Computed values

orthorhombic Ca5MgZn2 (#69), neutral Zn on the Mg site, 32-atom cell, from the pure elements by SG4 (remark: doubtful: it includes the strain energy of another functional's geometry) => ΔE_f -0.1 eV
VIrRh2 (P4/mmm), neutral V vacancy, 32-atom cell, from the pure elements by HSE06 (remark: doubtful: it includes the strain energy of another functional's geometry) => ΔE_f 4.1 eV
Ti3Ta2NbRu6 (P4mm), neutral Nb-on-Ti antisite (site 1 of 3), 24-atom cell, from the pure elements by TM (remark: doubtful: it includes the strain energy of another functional's geometry) => ΔE_f 1.3 eV
tetragonal AgHg2InS4 (#121), neutral Kr in an interstitial position, 32-atom cell, from the pure elements by PBEsol => ΔE_f 2.7 eV
rhombohedral Ba6AgN (#148), neutral Ag vacancy defect, 32-atom cell, from the pure elements by PET-MAD-S 1.6 (machine-learned potential) => ΔE_f 0.3 eV
rhombohedral Mg3Zn4S2Se5 (#160), neutral Mg vacancy defect (next to 3 S and 1 Se), 42-atom cell, from the pure elements by PBEsol => ΔE_f 5.8 eV
orthorhombic Zn7S6Se (#44), neutral Se on the S site (site 2 of 3), 28-atom cell, from the pure elements by PET-MAD-S 1.6 (machine-learned potential) => ΔE_f 0.4 eV
orthorhombic Sr5Cu3 (#69), neutral Sr vacancy defect (4-fold site), 32-atom cell, Cu-rich by vdW-DF (remark: doubtful: it includes the strain energy of another functional's geometry) => ΔE_f 0.6 eV